DFT results

crystal  symmetry  system  method  remark  result
HfB2  P6/mmm, No. 191  Cu solute, rich limits set by the pure elements or spontaneous vacancies, ignoring other compounds  PBEsol on r²SCAN geometries  the same calculation in r2SCAN missed its lab check; may not be converged with the cell's size; this route is in doubt  equilibrium activation energy of diffusion by Hf vacancies, from its most stable site (Hf-rich) 13.96 eV; equilibrium activation energy of diffusion by Hf vacancies, from its most stable site (B-rich) 6.66 eV
HfN  Fm-3m, No. 225  Na solute, rich limits set by the pure elements or spontaneous vacancies, ignoring other compounds  RPBE on r²SCAN geometries  the same calculation in r2SCAN missed its lab check  equilibrium activation energy of diffusion by Hf vacancies, from its most stable site (Hf-rich) 4.66 eV; equilibrium activation energy of diffusion by Hf vacancies, from its most stable site (N-rich) 3.90 eV